Q: What does rev-vdW-DF2//r2SCAN+rVV10 give for the reaction O-H* + ZrCp(NMe2)3 → O-Zr(C5H5)(NMe2)2* + HNMe2 (with further changes of bonds; ZrCp(NMe2)3 = (cyclopentadienyl)tris(dimethylamido)zirconium) on amorphous SiO2 with 4.1 OH per nm² (1.45 nm² cell) (remark: not checked against measurements; one patch of a glass that a learned potential made; other bonds change too; the slab has a lower form)?
A: The reaction energy (from the separated reactants to the separated products) is -2.08 eV.

Task: estimate the LAK on r2SCAN geometries result for a Zn atom (bonded to 4 O at 1.94 to 2.02 Å) in a-In–Ga–Zn–O with cation ratio In:Ga:Zn = 1:1:2 (no defects, quench #3) (remark: such values missed their lab check; a learned potential made the glass).
Answer: quadrupole coupling C_Q of ⁶⁷Zn -5.7 MHz

Q: What does r2SCAN+rVV10 give for acetylacetone (enol) adsorbed on hydroxylated β-Ga2O3(010), with 5.8 terminal OH and 5.8 bridging OH per nm² (molecular adsorption, coverage 0.73 nm⁻²) (remark: at best metastable, as a reacted form is lower in r2SCAN+rVV10)?
A: The net Bader charge on the adsorbate is 0.04 e and the vacuum level shift on adsorption is -0.74 eV.

Task: estimate the TASK result for an In dangling bond (back-bonded to two P and one O) near the Al2O3/In-terminated InP(001) interface (0.4 Å inside InP from interface 1, the cation-terminated top InP (001) surface capped by Al2O3) (remark: one site in one model; includes a wider rearrangement of the stack; the same calculation in HSE06 failed its lab check on Si and SiC).
Answer: transition level above valence band of InP (+1/0) 1.03 eV

Q: What does r2SCAN+rVV10 give for the reaction MoO2Br2 → MoO2Br2* (in which the surface's Si-N bond parts) on a-Si3N4 slab terminated by NH2 (4.3 nm⁻²) and NH (4.3 nm⁻²) (1.16 nm² surface unit cell) (remark: not checked against measurements; its edge-sharing tetrahedra may be unusually reactive; one patch of a glass that a learned potential made; the slab has a lower form)?
A: The reaction energy (from the separated reactants to the adsorbed products, with the surface annealed) is -1.52 eV.

Task: estimate the ωB97M-V/SMD//B3LYP-D4 result for the reaction Si(CH3)3(NHSiH3) + H3PO4 → Si(CH3)3(OP(O)(OH)2) + SiH3(NH2) in aqueous solution (1 molar in pure water, molecules treated as undissociated, explicit solvent omitted) (remark: checked against only a few measurements).
Answer: Gibbs energy of reaction at 25 °C -49.4 kJ/mol and electronic energy of reaction -53.8 kJ/mol

Task: estimate the scalar-relativistic PBE0 result for an isolated neutral Ne–Cu atom pair (lowest state identified, atoms colliding head-on, vs. initial relative kinetic energy) (remark: not checked against measurements).
Answer: distance of closest approach (at 1 eV) 1.837 Å, distance of closest approach (at 3 eV) 1.550 Å, distance of closest approach (at 10 eV) 1.290 Å, distance of closest approach (at 30 eV) 1.072 Å, distance of closest approach (at 100 eV) 0.833 Å and distance of closest approach (at 300 eV) 0.609 Å

Task: estimate the r²SCAN result for V_O in TiN(001)/m-HfO2(010)/TiN(001) with 7.5 additional O/nm² (site in the monoclinic-phase HfO2 film with 3 Hf bonds, 4.1 Å from the electrode's outermost plane at interface 1, 9.4×10¹³ cm⁻²) (remark: one site in one model; the defect moves or rebonds away from this site; includes another atom's leaving its site; only metastable here; includes a wider rearrangement of the stack; not checked against measurements).
Answer: formation energy at the electrode's Fermi level (against O2 molecules) 1.95 eV, scavenging energy to move this site's O into the electrode (negative if favourable) (on an inner site of the electrode's N, which is pushed towards the interface or into it) 1.26 eV, scavenging energy to move this site's O into the electrode (negative if favourable) (in a vacancy of N that the electrode already has) -3.23 eV and energy to move this site's O to the nearer interface (negative if favourable) -0.35 eV